DFT results

GaAlS3 [Pmn21]
functional: DFT (r2SCAN)
hole eff. mass (directional harmonic avg.): 1.149 m0

TiZrPbCaO$_6$ [#39]
functional: DFT-LDA
remark: doubtful
hole eff. mass (directional harmonic avg.): 3.063 m0

2H-molybdenum ditelluride [#194]
functional: DFT (PBEsol)
hole eff. mass (directional harmonic avg.): 1.502 m0

orthorhombic magnesium silicon nitride [#33], +1.6% biaxial (001) strain at constant perpendicular cell length
functional: DFT (PBE)
hole eff. mass (directional harmonic avg.): 1.422 m0
energy relative to the unstrained structure: 7.208 meV/atom
direction-averaged in-plane stress σ$_{ip}$ (positive for tension): 6.577 GPa

SnSiO3 [P2/c]
functional: DFT (PBEsol)
hole eff. mass (directional harmonic avg.): 1.171 m0

AlGaAs$_2$ [#156], at 1.5 GPa
functional: DFT (PBE)
hole eff. mass (directional harmonic avg.): 0.163 m0

ScLi$_2$AsS$_4$ [#12]
functional: DFT (PBE)
hole eff. mass (directional harmonic avg.): 0.757 m0

dreyerite (bismuth vanadate)
functional: WC
hole eff. mass (directional harmonic avg.): 0.858 m0

In2AlN3 [Immm], on the lattice of Sc2AlN3
functional: DFT (r2SCAN)
hole eff. mass (directional harmonic avg.): 0.536 m0
Voigt–Reuss–Hill shear modulus: 161.7 GPa
E$_{VRH}$: 408.6 GPa
ν$_H$: 0.263
isotropic aggregate V$_P$: 7.965 km/s

Zn$_2$MgO$_3$ [#156], in the CdZn$_2$O$_3$ lattice
functional: optB86b-vdW
hole eff. mass (directional harmonic avg.): 0.753 m0

Ta$_2$LuYO$_8$ [#5], under biaxial strain of +2.4% in the (001) plane
functional: mBJ
hole eff. mass (directional harmonic avg.): 2.323 m0

Sc3BN4 [Pm]
functional: DFT (r2SCAN)
hole eff. mass (directional harmonic avg.): 1.102 m0